{"compound": "BaIn2Te4", "space_group": "I422", "system": "(100) face, 12.7 Å thin film", "method": "r2SCAN", "EA [eV]": 4.11}
{"compound": "CoAsTe", "space_group": "P2_13", "system": "(001) face, 5.9 Å thin film", "method": "PBEsol", "EA [eV]": 4.58}
{"compound": "BaScAuS3", "space_group": "Cmcm", "system": "(110) face, 3.8 Å thin film", "method": "HSE06", "EA [eV]": 2.92}
{"compound": "RbScGeBr6", "space_group": "P312", "system": "(11-20) face, 14.0 Å thin film", "method": "r2SCAN", "EA [eV]": 3.65}
{"compound": "FeF2", "space_group": "Pbcn", "system": "(010) face, 11.5 Å thin film", "method": "r2SCAN", "remark": "not the ground state; doubtful: the run may have ended in a false, metastable or unconverged electronic or spin state", "EA [eV]": 3.28}
{"compound": "Ag2CdGeS4", "space_group": "I-42m", "system": "(100) face, 11.2 Å thin film", "method": "r2SCAN", "EA [eV]": 5.05}
{"compound": "chalcopyrite CuGaSe2", "system": "(110) face, 7.9 Å thin film", "method": "r2SCAN", "EA [eV]": 3.86, "measured": "CuGaSe2 (I-42d): electron affinity = 4 eV"}
{"compound": "BaHOCl", "space_group": "Pnma", "system": "(010) face, 11.9 Å thin film", "method": "HSE06", "EA [eV]": 0.94}
{"compound": "In2TeSe", "space_group": "Cm", "system": "two-dimensional crystal, 4 ML", "method": "rVV10", "remark": "doubtful", "EA [eV]": 4.74}
{"compound": "ZrGeO4", "space_group": "I41/a", "system": "(101) surface, 4.4 Å film", "method": "HSE06", "EA [eV]": 3.08}
{"compound": "CaSnS2", "space_group": "P4/nmm", "system": "(101) face, 7.6 Å thin film", "method": "HSE06", "EA [eV]": 3.70}
{"compound": "CaBi2O4", "space_group": "Fdd2", "system": "(010) face, 11.9 Å thin film", "method": "HSE06", "EA [eV]": 1.53}
{"compound": "Pt4S2Se3Te3", "space_group": "Cm", "system": "two-dimensional crystal, 1-layer", "method": "r2SCAN+D3(BJ)", "remark": "doubtful", "EA [eV]": 4.13}
{"compound": "hexagonal LaH3O3", "system": "(0001) face, 5.7 Å thin film", "method": "BLYP", "EA [eV]": 0.90}
{"compound": "Cd2HgSe2Te", "space_group": "P3m1", "system": "(11-20) face, 4.4 Å thin film", "method": "HSE06", "EA [eV]": 3.48}
{"compound": "Li5ReN4", "space_group": "Pmmn", "system": "(010) face, 6.7 Å thin film", "method": "HSE06", "EA [eV]": 1.33}